DFT results

GeSiAs₂ [R3m], temperature: 300
functional: r²SCAN+D4
lattice thermal conductivity along c at 300 K by the Boltzmann equation in r2SCAN: 2.87 W/(m K)

Sc₄TiN₄ [I4/m], spin-orbit: if heavy
functional: r²SCAN
resistivity at 300 K of a square wire 8 nm wide in r2SCAN, with any correction for spin-orbit coupling: 50.3 μΩ cm

BeB₃₈As₃₈Te [P3], temperature: 300, mass of: Te, mass: 74.9
functional: Boltzmann equation in r²SCAN, with Te's mass set to 74.9
mean width of the phonons, as a share of their frequency, at 300 K by the Boltzmann equation in r2SCAN, with one element's mass changed: 0.03 %
share of the heat-carrying phonons' scattering that is by four-phonon collisions at 300 K by the Boltzmann equation in r2SCAN, with one element's mass changed: 21.5 %
free path beyond which half of the heat is carried at 300 K by the Boltzmann equation in r2SCAN, with one element's mass changed: 612.7 nm

Cs₂TlNd₃Te₆ [C2/m]
functional: HSE06
remark: 4f levels left out
theoretical band gap: 1.9 eV

Ti₄NbC₃N₂ [Immm]
functional: r²SCAN
magnetic moment: 0.0 μB/atom

CaB₃O₅(OH) [Pna2₁]
functional: r²SCAN, averaged at 300 K, over all directions
mean hole mass: 9.03 mₑ

Os2TaAl [Fm-3m]
functional: r²SCAN
magnetic moment: 0.0 μB/atom

anatase TiO₂
functional: r²SCAN
formation energy: -3.3 eV/atom
experimental value: formation enthalpy -224.6 kcal/mol, or -3.247 eV/atom (anatase, 298 K)